compound & space group & system & functional & remark & result \\
\hline
In1 Nb3 & Pm-3n, No. 223 & titanium dopant on a niobium site, 1 in 24 & r²SCAN & - & substitution energy E_sub -0.28 eV \\
Ba3NiSb2O9 & P-3m1 & neutral Cu interstitial, 30-atom cell, from the pure elements & r²SCAN+rVV10 & doubtful: it includes the strain energy of another functional's geometry & E_form 3.36 eV \\
In1 Sb1 Se5 Sn2 & Cmc21, No. 36 & sheet, 2 layers & LDA & - & electron affinity χ 3.93 eV \\
Li2SiO3 (dilithium metasilicate) & Cmc21, No. 36 & (110) surface, 14.0 Å film & r²SCAN+D3(BJ) & - & valence band maximum below the vacuum level 6.03 eV \\
Al4 Co1 Cu1 & P3m1, No. 156 & neutral aluminum monovacancy (next to 12 Al), 24-atom cell & PBEsol & - & electronic density of states near the Fermi level (within about 0.4 eV) 0.505 states/eV per atom; spin polarization ratio near the Fermi energy -18.14 %; maximum spin magnetic moment on a single atom 0.688 μB \\
VS & P-6m2 & (11-20) surface, 10.9 Å film & PBEsol & - & surface energy σ 1.62 J/m² \\
Nb1 P2 Ta1 Ti4 & Amm2, No. 38 & - & N12 & - & heat of formation -0.97 eV atom⁻¹ \\
moncheite (platinum ditelluride) & - & antimony dopant on a tellurium site, 1 in 18 & vdW-DF-cx & - & electronic density of states near the Fermi level (within about 0.4 eV) 0.370 states/eV per atom \\